Simulation summary

| Compound | Symmetry | System | Method | Remark | Result |
|---|---|---|---|---|---|
| tetragonal W$_3$MoCu$_2$Al$_{10}$ | P4/mmm, #123 | Ge$_{\mathrm{Al}}$ (next to 6 Al, 2 Cu, 1 Mo and 3 W), 1 of 20 replaced | PBEsol | - | density of states within about 0.4 eV of the Fermi level 0.242 states/eV per atom |
| cubic Ta$_{15}$Ru | Pm$\bar{3}$m, #221 | V$_{\mathrm{Ta}}^{×}$ (site 4 of 4), periodic cell with 32 atoms | r2SCAN | - | density of states within about 0.4 eV of the Fermi level 1.068 states/eV per atom |
| Y6MnSn2 | P-62m | - | HSE06 | - | net moment 0.0 μB per atom |
| tetragonal KRbZrCl$_4$Br$_2$ | I$\bar{4}$, #82 | - | MS2 | doubtful: it includes the strain energy of another functional's geometry | energy of formation -2.0 eV per atom |
| tetragonal Y$_2$ScGe$_2$(100) | P4/mbm, #127 | film thickness 3.6 Å | r2SCAN | - | density of states within about 0.2 eV of the Fermi level 1.451 states/eV per atom |
| tetragonal ordered ScAs$_{0.5}$Sb$_{0.5}$(110) | P4/mmm, #123 | film thickness 16.9 Å | r2SCAN | - | work function 4.4 eV |
| monoclinic CdMg$_2$S$_3$ | Cm, #8 | - | B3PW91 | - | calculated band gap 3.7 eV |
| gadolinium aluminate perovskite | Pnma, #62 | Zn$_{\mathrm{Al}}$, 1 of 8 replaced | PBEsol | - | substitution energy 6.3 eV |
| tetragonal Ir$_2$ZnGa(110) | P4/mmm, #123 | film thickness 8.5 Å | r2SCAN | - | mean distance to the nearest neighbour 2.559 Å; distance between the film's outermost nuclei 6.668 Å; shortest distance between two atoms 2.520 Å |
| tetragonal TaRuPt$_2$ | P4/mmm, #123 | Mo$_{\mathrm{Ta}}$, 1 of 8 replaced | vdW-DF3-opt1 | doubtful: it includes the strain energy of another functional's geometry | substitution energy 1.9 eV |
| orthorhombic Co$_{13}$Ni$_3$ | Amm2, #38 | V$_{\mathrm{Co}}^{×}$ (site 4 of 7), periodic cell with 32 atoms | PBEsol | - | density of states within about 0.4 eV of the Fermi level 0.996 states/eV per atom; spin polarisation near the Fermi level -58.14 %; net spin moment of the cell 44.65 μB; largest spin moment on one atom 1.721 μB |
| tetragonal Ti$_5$Te$_4$ | I4/m, #87 | Mn$_{\mathrm{Ti}}$ (12-fold site), 10% Mn doping | N12 | - | density of states within about 0.4 eV of the Fermi level 0.782 states/eV per atom; spin polarisation near the Fermi level 5.90 %; largest spin moment on one atom 2.131 μB |
| tetragonal WTiO$_4$ | I4$_1$md, #109 | - | PBEsol | - | lowest optical phonon at the zone centre (negative if imaginary) 134.2 cm⁻¹ |
| orthorhombic CaLaNi$_4$In$_2$ | Pmm2, #25 | V$_{\mathrm{La}}^{×}$, 32-atom cell, μ$_i$ = μ$_i$(pure element) | BEEF-vdW | doubtful: it includes the strain energy of another functional's geometry | defect formation energy 2.7 eV |
| monoclinic SnGeS$_2$Se$_2$ | P2$_1$/m, #11 | In$_{\mathrm{Sn}}$, 1 of 4 replaced | rVV10 | doubtful: the moment doesn't fit the electron count, so bands are partly filled on this k-mesh | net spin moment of the cell 0.778 μB; largest spin moment on one atom 0.183 μB |
| rhombohedral BaZnCr$_2$O$_8$ | R$\bar{3}$, #148 | V$_{\mathrm{O}}^{×}$ (2-fold site), periodic cell with 36 atoms | r2SCAN | - | net spin moment of the cell 2 μB; largest spin moment on one atom 1.483 μB |
| trigonal Ru$_4$Rh$_3$Co$_5$ | P3m1, #156 | Pt$_{\mathrm{Rh}}$ (site 1 of 3), 8.33% Pt doping | r2SCAN | - | density of states within about 0.4 eV of the Fermi level 1.037 states/eV per atom; spin polarisation near the Fermi level -10.43 %; net spin moment of the cell 42.1 μB; largest spin moment on one atom 2.087 μB |
| hexagonal RuB (ruthenium monoboride) | P6$_3$/mmc, #194 | (10$\bar{1}$0) facet, film thickness 9.8 Å | PBEsol | - | work function 5.2 eV |
| ZrRuIn | - | (010)-oriented film, ~12 Å slab cut parallel to the {001} planes of the tetragonal parent structure | r2SCAN | - | work function 4.0 eV |
| trigonal SrMg$_2$P$_2$O$_8$(10$\bar{1}$1) | P$\bar{3}$, #147 | film thickness 11.8 Å | HSE12s | doubtful: it includes the strain energy of another functional's geometry | surface energy 0.5 J/m² |
| paramontroseite vanadium dioxide | - | - | HSE06 | - | density of states within about 0.4 eV of the Fermi level 0.003 states/eV per atom; largest spin moment on one atom 0.889 μB |
| tetragonal Ti$_8$CN$_4$ | P$\bar{4}$m2, #115 | Nb$_{\mathrm{Ti}}$ (site 4 of 4), 1 of 16 replaced | MACE-MPA-0 (machine-learned potential) | - | substitution energy 0.6 eV |
| tetragonal Fe$_3$Co$_2$Ni$_3$ | P4mm, #99 | - | PBEsol | - | density of states within about 0.2 eV of the Fermi level 1.090 states/eV per atom; spin polarisation near the Fermi level -56.80 %; shear modulus (Hill average) 68.74 GPa; Young's modulus (Hill average) 185.7 GPa; elastic constant C11 372.5 GPa; elastic constant C12 99.94 GPa |
| orthorhombic ordered CaSe$_{0.25}$Te$_{0.75}$ | Cmmm, #65 | - | PBEsol | - | bulk modulus 43 GPa |